Calculated properties

With optB88-vdW//rev-vdW-DF2, we obtain for N2O adsorbed on CO-precovered Ru(0001) with 9.8 CO per nm² (surface cell area 1.02 nm²) (remark: the same calculation in rev-vdW-DF2 missed its lab check on clean surfaces) an E_ads (negative if bound) of -0.85 eV. Calculations on AlP (space group F-43m) doped with 3.8×10²⁰ cm⁻³ Se occupying 1.56% of the P sublattice (neutral dopants in a periodic supercell, undoped r2SCAN lattice parameters, without SOC) with HSE06 on r2SCAN geometries (remark: this method missed its lab check) yield a computed bandgap shift upon doping, measured between the host-like band edges of -0.023 eV. Calculations on Si2Cl6* → 2 SiCl3* over F-covered, Si-terminated NbSi2(10-12) at an F density of 13.7 nm⁻² (surface cell area 1.53 nm²) with r2SCAN+rVV10//rev-vdW-DF2 (remark: the same calculation in rev-vdW-DF2 missed its lab check on clean surfaces' barriers; the barrier may be too high, as the path starts above the reactants' lowest state; the surface itself rearranges; the layer rearranges into a higher form than its reference, and a lower one may exist; may include a further rebuilding of the surface; no saddle, and the path may rise further) yield a barrier along the proposed path, relative to the gas-phase reactant of 2.93 eV. Calculations on the aqueous cleavage of the Sn-O bond of Sn(OH)3-OIn(OH)2(H2O) (a cluster model of an oxide of In, Ga, Zn or Sn, such as IGZO or ITO) by F⁻ (3 added explicit waters, c(etchant) = 1 mol/L, via initial addition of the new group to the metal) with ωB97M-V/SMD//B3LYP-D4 (remark: this method missed its lab check; includes the metal's uptake of water; the metal may hold too few waters; forms with a further bridge, which can be much lower, were left out) yield an electronic energy of the entrance-channel complex relative to the separated-reactant asymptote of -175.0 kJ/mol and a relative electronic energy of TS1 (Sn–F bond forming, separated reactants = 0) of -141.4 kJ/mol. Calculations on F on O's site next to Li on Ga's site in beta-Ga2O3 (space group C2/m) (charge +2, spin 3/2, on the Ga site with 4 O at a mean 1.84 Å and the O site with 4 Ga at a mean 2.01 Å, about Cs symmetry, nucleus: O with 3 Ga at 1.86 to 1.97 Å, 4.91 Å from the atom with the most spin, mean of 2 alike) with HSE06 (remark: the ground state is unsure) yield a site-projected net spin of p character (PAW sphere) of 0.121 electrons. Calculations on a Zn atom (bonded to 4 O at 1.90 to 2.05 Å) in amorphous In-Zn-O with In:Zn = 1:2 (quenched structure 5, no defects) with HSE06 on r2SCAN geometries (remark: such values missed their lab check; a learned potential made the glass) yield a nuclear quadrupole coupling constant C_Q of ⁶⁷Zn of 26.5 MHz. Calculations on the gas-phase oxidative addition CoH(PF3)3 + CH3CH2I → CoH(C2H5)I(PF3)3 with r2SCAN-D4//ωB97X-D3(BJ) (remark: the same calculation in ωB97M-V missed its lab check on transition metals' reaction enthalpies; a species has a lower, rearranged form; the path may end in a higher isomer of the product; a species is a high-lying singlet, not what would really form) yield a ΔH_r(T = 298 K) of -126.0 kJ/mol. Calculations on an O atom (bonded to 1 Ga and 2 Zn; 2.54 Å from the defect) at an O vacancy with one H 2.2 Å away (charge -1; as H on metal; the missing O was bonded to 2 Ga and 2 Zn; the metals nearest to the vacant site are Ga at 1.4 Å, Ga at 1.6 Å, Zn at 2.1 Å, Zn at 2.6 Å and Zn at 2.7 Å) in amorphous Ga-Zn-O with Ga:Zn = 1:1 with HSE06 on r2SCAN geometries (remark: such values missed their lab check; a learned potential made the glass; metals trap two of the electrons) yield a ¹⁷O C_Q of 5.37 MHz. Calculations on Al_Hf–Y_Hf in monoclinic HfO2 (charge state -2) with r²SCAN (remark: such values missed their lab check, which had only other elements) yield a Hf 4f E_B(defective) − E_B(pristine) in the initial-state picture for an atom 2.8 Å from the defect centre of -0.71 eV and a Hf 4f E_B(defective) − E_B(pristine) in the initial-state picture for an atom 3.0 Å from the defect centre of -0.46 eV. With ωB97M-V//ωB97X-D3(BJ), we obtain for the reactant complex of the gas-phase abstraction Ni(tmeda)Cl2 + Cl → Ni(CH3N(CH3)CH2CHN(CH3)CH3)Cl2 + HCl (doublet; tmeda: tetramethylethylenediamine) (remark: not checked against measurements; spin-contaminated) a ΔH_298 with respect to the isolated reactants of -76.6 kJ/mol. Calculations on gaseous HfH(vinyl)3 (name: hydridotrivinylhafnium) with binary-encounter-Bethe (BEB) theory on G0W0 levels//ωB97X-D3(BJ) (remark: not checked against measurements) yield a 70 eV total electron ionisation (EI) cross-section of 21.7 Å², a 100 eV total electron ionisation (EI) cross-section of 20.7 Å², a 200 eV total electron ionisation (EI) cross-section of 16.1 Å², a 500 eV total electron ionisation (EI) cross-section of 9.27 Å² and a 1000 eV total electron ionisation (EI) cross-section of 5.58 Å². Calculations on Ti_Mg–V_Mg in MgO (charge -2, spin 1, about C2v symmetry, nucleus: Ti with 6 O at 2.09 to 2.21 Å, part of the defect and with the most spin) with HSE06 (remark: transition-metal guests' couplings missed their lab check; much of the isotropic part may be the PAW potential's error; the orbital term is left out, and may be large) yield a ⁴⁷Ti isotropic hyperfine coupling constant of 39.4 MHz. With r2SCAN+rVV10 with HSE06 band edges, we obtain for the Ge_Te defect in CdTe (growth conditions chosen to minimise the dopant's formation energy, chemical potentials of 0 eV (Ge) and -1.03 eV (Te) referenced to the elements) (remark: not checked against measurements) a defect formation energy ΔH_D,q (q = +3, E_F = E_V) of 1.90 eV, a defect formation energy ΔH_D,q (q = +2, E_F = E_V) of 1.65 eV, a defect formation energy ΔH_D,q (q = +1, E_F = E_V) of 2.05 eV, a defect formation energy ΔH_D,q (q = 0, E_F = E_V) of 2.26 eV and a defect formation energy ΔH_D,q (q = -2, E_F = E_V) of 4.22 eV. Calculations on an O atom (neighbours Ga at 1.80 Å (which has 4 O), In at 2.09 Å (6 O), In at 2.19 Å (5 O)) in amorphous indium gallium zinc oxide with an atomic ratio of In:Ga:Zn = 2:1:1 (pristine structure from quench run 7, 1 eV line broadening, absolute energy scale set by the measured peak of ZnO) with LAK with a full core hole on r2SCAN geometries (remark: such values missed their lab check; a learned potential made the glass) yield an O K-edge absorption onset at a cross section of 0.25 Mb of 532.07 eV, a center of mass of the O K-edge XAS spectrum between 528 and 548 eV of 538.54 eV, an oxygen K-edge absorption peak energy (1st of 3 peaks) of 533.7 eV, an O K-edge XAS peak position (peak 2 of 3) of 537.0 eV and a photon energy at the 3rd of 3 O K-edge absorption maxima of 540.5 eV. Calculations on a Ga atom (bonded to 4 O at 1.78 to 1.90 Å) (the lower in coupling of 2 such) in amorphous Ga-Zn-O with Ga:Zn = 2:1 (quenched structure 7, no defects) with r²SCAN (remark: such values missed their lab check; a learned potential made the glass) yield a C_Q(⁷¹Ga) of -18.7 MHz and an asymmetry parameter of the nuclear quadrupole interaction of 0.73. With harmonic transition-state theory on RPBE//rev-vdW-DF2, we obtain for the reaction SiH2Cl2* → SiHCl2* + H* on Si-terminated Mo3Si(110) precovered with 8.9 Si per nm² (1.35 nm² cell) (remark: the reactant is unbound in this method, so this means little) a log10 k_fwd (s⁻¹) at 200 °C of 5.1, a log10 k_fwd (s⁻¹) at 300 °C of 6.2 and a log10 k_fwd (s⁻¹) at 400 °C of 7.0. Calculations on gaseous IrH(SiHCl2)(EtCp)(CO) with ωB97X-D3(BJ) yield a total dipole moment of 5.07 D. Calculations on the band of the O-H stretch of weakly hydrogen-bonded OH bonded to Ga (one mode per cell) at the reacting site before the step O-H* + TiCl4 → O-TiCl3* + HCl on a-InGaZnO4 with 6.9 surface OH sites per nm² (cell area 1.2 nm²) with PBEsol (remark: not checked against measurements; one small patch, and a learned potential made the glass) yield an IR intensity per cell with the field normal to the surface of 0.0 km/mol. With r2SCAN+rVV10, we obtain for O diffusion along the metastable form of the coincidence interface of Mo(110) with two sheets of graphene (matched at 16:22 surface cells, rotated by 6.2°, graphene strained by -0.1% and -2.6%) (remark: the same calculation in r2SCAN missed its lab check; an idealized interface; some host atoms leave their sites in the lowest form; the path in the bulk is nearly flat, and its top is unsure; the clean interface may be only metastable) an activation energy in the easiest direction minus the bulk value of 1.82 eV and a ΔQ + E_seg for the direction of lowest activation energy, with ΔQ = Q_gb − Q_bulk of -1.38 eV. With transition-state theory on r2SCAN+rVV10, we obtain for the reaction S-H* + ZnEt2 → S-ZnEt* + C2H6 (first ligand exchange) on zinc-blende ZnS(110), one H2S per top Zn site, one third split into SH and H (1.22 nm² surface cell) (remark: this method missed its lab check on barriers; the reference surface relaxed to a lower form) a log10 of the rate coefficient in s⁻¹ for crossing the barrier out of the adsorbed state at 100 °C of 9.5, a log10 of the rate coefficient in s⁻¹ for crossing the barrier out of the adsorbed state at 200 °C of 10.1, a log10 of the rate coefficient in s⁻¹ for crossing the barrier out of the adsorbed state at 300 °C of 10.5 and a log10 of the rate coefficient in s⁻¹ for crossing the barrier out of the adsorbed state at 400 °C of 10.7. With ωB97M-V//ωB97X-D3(BJ), we obtain for the reaction of Rh(NH2)F5 with NH3 to form Rh(NH2)2F4 and HF in the gas phase a quartet-path Eckart tunneling coefficient at the highest TS at 100 °C of 1, a quartet-path Eckart tunneling coefficient at the highest TS at 200 °C of 1, a quartet-path Eckart tunneling coefficient at the highest TS at 300 °C of 1 and a quartet-path Eckart tunneling coefficient at the highest TS at 400 °C of 1. Calculations on an O atom (bonded to 1 In, 1 Ga and 2 Zn; 2.71 Å from the defect) at an O vacancy holding two H (charge +2; as one H on metal and a hydroxyl; the missing O was bonded to 3 In and 1 Zn; nearest metals In at 2.0 Å, Zn at 2.3 Å, In at 2.4 Å, In at 2.8 Å and Zn at 2.8 Å) in amorphous In-Ga-Zn oxide (In:Ga:Zn = 2:1:3) with HSE06 on r2SCAN geometries (remark: such values missed their lab check; a learned potential made the glass) yield a ¹⁷O C_Q of 2.38 MHz. With TASK, we obtain for a near-interface Ga vacancy, SiO2 on the polar faces of Al0.25Ga0.75N (3.9 Å into Al0.25Ga0.75N from interface 2, N-face Al0.25Ga0.75N (000-1) / SiO2, 4-fold N coordination) (remark: one site in one model; not converged with the cell's size; an unsure charge correction; the same calculation in HSE06 missed its lab check) an effective correlation energy U for defect charge q = -1 of 0.26 eV and an effective correlation energy U for defect charge q = -2 of 0.34 eV. With PBEsol, we obtain for atomic B on a single ZrS2 sheet (1T polytype, isolated adatom) (remark: not checked against measurements) an adatom binding energy relative to the free atom (negative = bound) of -4.877 eV.